- TaFe2Rh (space group P4/mmm): r2SCAN meta-GGA E_f -0.25 eV atom⁻¹
- monoclinic Cu3AlAs2 (space group Cm): r2SCAN+rVV10 E_f -0.17 eV atom⁻¹
- trigonal Fe2Zn2C (space group P-3m1): r2SCAN meta-GGA E_f 0.11 eV atom⁻¹
- orthorhombic Tm2S3 (space group Pnma): r2SCAN meta-GGA E_f -2.38 eV atom⁻¹